crystal, symmetry, method, result
monoclinic InSb2Se, P2_1/m, r2SCAN+rVV10, "plasma energy ħω_p 3.15 eV; root-mean-square Fermi velocity 7.01 ×10⁵ m/s; bulk resistivity × electron mean free path 37.3 ×10⁻¹⁶ Ω m²; ωp,min 1.14 eV; largest principal plasma frequency 4.80 eV; ρλ product along the best axis 17.0 ×10⁻¹⁶ Ω m²"
orthorhombic Cr2MnSi6, C222, DFT (r2SCAN), "plasma energy ħω_p 1.03 eV; root-mean-square Fermi velocity 1.31 ×10⁵ m/s; bulk resistivity × electron mean free path 64.6 ×10⁻¹⁶ Ω m²; ωp,min 0.77 eV; largest principal plasma frequency 1.17 eV; ρλ product along the best axis 51.1 ×10⁻¹⁶ Ω m²"
orthorhombic V5MoRh2, Amm2, DFT (r2SCAN), "plasma energy ħω_p 3.70 eV; root-mean-square Fermi velocity 2.67 ×10⁵ m/s; bulk resistivity × electron mean free path 12.3 ×10⁻¹⁶ Ω m²; ωp,min 3.55 eV; largest principal plasma frequency 3.77 eV; ρλ product along the best axis 12.0 ×10⁻¹⁶ Ω m²"
monoclinic Tl3Pu2VSe6, C2/m, r2SCAN+rVV10, "plasma energy ħω_p 0.35 eV; root-mean-square Fermi velocity 0.86 ×10⁵ m/s; bulk resistivity × electron mean free path 405 ×10⁻¹⁶ Ω m²; ωp,min 0.20 eV; largest principal plasma frequency 0.49 eV; ρλ product along the best axis 223 ×10⁻¹⁶ Ω m²"
cubic Y3Ni6Ga2, Im-3m, DFT (r2SCAN), plasma energy ħω_p 2.15 eV; root-mean-square Fermi velocity 2.08 ×10⁵ m/s; bulk resistivity × electron mean free path 25.7 ×10⁻¹⁶ Ω m²
orthorhombic LaIr3Si2, Imma, DFT (r2SCAN), "plasma energy ħω_p 3.36 eV; root-mean-square Fermi velocity 5.92 ×10⁵ m/s; bulk resistivity × electron mean free path 27.6 ×10⁻¹⁶ Ω m²; ωp,min 2.45 eV; largest principal plasma frequency 4.66 eV; ρλ product along the best axis 16.6 ×10⁻¹⁶ Ω m²"
orthorhombic Pd6AuAl2, Fmmm, DFT (r2SCAN), "plasma energy ħω_p 6.10 eV; root-mean-square Fermi velocity 8.01 ×10⁵ m/s; bulk resistivity × electron mean free path 11.2 ×10⁻¹⁶ Ω m²; ωp,min 5.74 eV; largest principal plasma frequency 6.49 eV; ρλ product along the best axis 10.3 ×10⁻¹⁶ Ω m²"
orthorhombic YbMgPd, Pnma, DFT (r2SCAN), "plasma energy ħω_p 3.46 eV; root-mean-square Fermi velocity 3.79 ×10⁵ m/s; bulk resistivity × electron mean free path 16.8 ×10⁻¹⁶ Ω m²; ωp,min 2.99 eV; largest principal plasma frequency 3.79 eV; ρλ product along the best axis 13.8 ×10⁻¹⁶ Ω m²"